First-principles data

formula; symmetry; system; theory; result
trigonal Te; P3_121, #152; under 4.5 GPa; vdW-DF-C09; lowest optical phonon at the zone centre (negative if imaginary) 83.38 cm⁻¹
Ga5N4As; R3m, #160; -; GGA-PBE; volume 14.0 Å³/atom